Computed values

InGaZnO₄ in the amorphous phase, O atom (neighbours Ga at 1.85 Å (which has 4 O), Ga at 1.86 Å (4 O), In at 2.13 Å (4 O); 2.95 Å from the defect) at an O vacancy (charge 0; the missing O was bonded to 3 In and 1 Ga; nearest metals In at 1.5 Å, In at 2.1 Å, Ga at 2.5 Å, In at 2.8 Å and Ga at 3.5 Å) by r2SCAN ΔSCF (remark: not checked against measurements; a learned potential made the glass) → O 1s XPS binding energy shift vs. the mean over O atoms in the defect-free film 0.36 eV